First-principles data

Compound	Symmetry	Case	Method	Remark	Planar fault energy [mJ/m²]	Unrelaxed fault energy [mJ/m²]
gallium nitride (GaN)	No. 216	four-layer hexagonal inclusion on (111), both interfaces combined	DFT-r2SCAN	not checked against measurements	-102	-101